| Formula | Space group | System | Functional | Remark | Result |
|---|---|---|---|---|---|
| Ba3Y4O9 | #146 | europium atom occupying an yttrium lattice site (Eu_Y) (site 2 of 4), 1 out of 8 | r2SCAN | - | substitution energy E_sub 2.11 eV |
| Li4BaAs2 | #166 | - | mBEEF | - | effective mass of electrons 0.46 mₑ |
| FeCoNi4 | Pmm2 | (110) surface, 8.0 Å film | HISS | - | WF 4.26 eV |
| FeAsTe | P21/c | (010) surface, 9.1 Å film | HSE06 | - | theoretical band gap 1.15 eV |
| SrSbO2Cl | Cmcm | neutral Sb-on-Sr antisite, 30-atom cell | PBEsol | - | theoretical largest energy gap near the Fermi level 2.369 eV; theoretical energy gap between occupied and unoccupied states 0.190 eV |
| Sr4Ru2CoNiSi4 | I-42m | - | HSE06 | - | polycrystalline P-wave velocity 4.252 km/s; vt (polycrystal) 2.659 km/s; Debye temperature from elastic constants 302.5 K |
| (10-10) UCoSn surface | #189 | 12.0 Å thick layer | LDA | - | density of states N(E) averaged over approximately EF ± 0.2 eV 2.054 states/eV per atom; spin polarization ratio near the Fermi energy 68.11 % |
| (100) Ta4AlSi surface | #97 | 9.3 Å thick layer | r2SCAN+SOC | - | density of states N(E) averaged over approximately EF ± 0.2 eV 0.778 states/eV per atom |
| LaMn2BSi2 | P4/mmm | neutral Si-on-B antisite, 24-atom cell, from the pure elements | r2SCAN | doubtful: the cells may be in different spin or electronic states, so their differences needn't come from the stated change | defect formation enthalpy ΔHf 1.82 eV |
| In2SnTe | #122 | neutral indium on the tin site (In_Sn), relative to the pure elements, supercell of 32 atoms | r2SCAN | - | defect formation enthalpy ΔHf 0.63 eV |
| ScAg2CoF7 | #74 | chlorine atom occupying a fluorine lattice site (Cl_F) (next to 1 Sc), 1 out of 28 | r2SCAN+rVV10 | not the ground state | total spin magnetic moment of the cell 12 μ_B; maximum local spin moment 2.693 μ_B |
| W3SiGe5 | #5 | - | PBEsol | - | shear modulus (VRH average) 113.7 GPa; Hill Young's modulus EH 286.2 GPa; ω_max(Γ) of the simulation cell 354.5 cm-1; ΔE_mix vs. P6222 WSi2 and P6222 WGe2 14.34 meV atom⁻¹; Voigt-Reuss-Hill Poisson ratio ν_VRH 0.259; polycrystalline P-wave velocity 5.431 km/s |